Calculated properties

Compound, System, Theory, Remark, Result
Hf2Si2O5N2 (amorphous), "reaction Hf-N + HCl → Hf-Cl + H-N of one molecule with one Hf-N bond, at one 2.17 Å bond picked as typical, with the attacked Hf bonded to 3 N and 5 O, and the leaving N to 1 Si and 3 Hf at angles of 90°, 109° and 125° to the bond, in the product", r²SCAN+rVV10, a learned potential made the glass; other bonds change too; the molecule falls apart with no barrier; the attacked bond doesn't fully break, net charge on the attacked Hf by Bader partitioning 2.50 e; leaving N Bader charge -1.82 e; Bader charge on the Cl atom of the molecule -0.64 e; Bader charge q(H) of the transferred atom 0.39 e
HfO2 (amorphous), "reaction Hf-O + H2S → Hf-SH + H-O of one molecule with one Hf-O bond, before exposure to the molecule, at a single typical 2.01 Å bond, target Hf 5-fold coordinated by O, leaving O 3-fold by Hf at 104° and 137° to the bond", r²SCAN+rVV10, a learned potential made the glass, net charge on the attacked Hf by Bader partitioning 2.60 e; leaving O Bader charge -1.30 e